First-principles data

Ag3PTe4 (Pmn21) by HSE03 -> electron effective mass m* 0.10 m_0
Sr2CuGa (R3m), (11-20) surface, 6.5 Å film by PET-MAD-S 1.6 (machine-learned potential) -> surface energy γ 0.7 J/m^2
PtFeTa4 (P4/mcc) by SCAN+rVV10 (remark: doubtful: it includes the strain energy of another functional's geometry) -> formation enthalpy -0.3 eV per atom
Au4Cu4In (I4/m), (100) surface, 4.0 Å film by DFT-r2SCAN (remark: doubtful) -> density of states N(E) averaged over approximately E_F ± 0.2 eV 0.309 states/eV per atom
CuBa2O3 (Immm), rhenium dopant on a copper site (ReCu), 1 in 5 by BEEF-vdW (remark: doubtful: it includes the strain energy of another functional's geometry) -> energy of substitution -0.8 eV
Sn2Pd4Mg (R-3m), (0001)-oriented surface, 7.2 Å film by DFT-r2SCAN -> surface energy γ 0.7 J/m^2
gadolinia (Gd2O3), (11-20) slab, about 7 Å thick by DFT-PBEsol -> maximum local spin moment 6.826 μB
Pt3HfS8 (C2/m), isolated sheet, 1 layer by rVV10 -> computed energy band gap 1.1 eV
Ni3TiSi8 (C2/m) by r²SCAN+SOC -> density of states N(E) averaged over approximately E_F ± 0.4 eV 0.359 states/eV per atom
Y2Sc3InN6 (C2), neutral Y-on-Sc antisite (site 1 of 3), 36-atom cell by RS-DDH -> computed largest energy gap near the Fermi level 1.606 eV, computed E_gap (HOMO-LUMO) 1.606 eV
Rh2LaSrN2 (P-4m2), phosphorus dopant on a nitrogen site (PN), 1 in 8 by DFT-HSE06 -> density of states N(E) averaged over approximately E_F ± 0.4 eV 0.299 states/eV per atom
BaSeS (Cmcm), neutral vacant barium site (VBa), 30-atom cell by HSE06+D3(BJ) (remark: doubtful: the run may have ended in a false, metastable or unconverged electronic or spin state) -> computed largest energy gap near the Fermi level 1.649 eV, computed E_gap (HOMO-LUMO) 0.000 eV
KFeAs (P4/nmm) by DFT-PBEsol -> minimum optical phonon frequency ω_min at the Γ point (imaginary modes negative) 92.19 1/cm
Rb2PdH2 (I4/mmm), (001) surface, 6.3 Å film by r²SCAN+rVV10+SOC -> surface energy γ 0.2 J/m^2
ScZn3InO6 (R3m), neutral O vacancy (site 4 of 6), 33-atom cell by DFT-PBEsol -> computed largest energy gap near the Fermi level 0.455 eV, computed E_gap (HOMO-LUMO) 0.000 eV
ilmenite-type MgGeO3 (R-3), Nb substituting for Ge, 1 in 8 by TASK -> cell spin magnetic moment 0.996 μB, maximum local spin moment 0.781 μB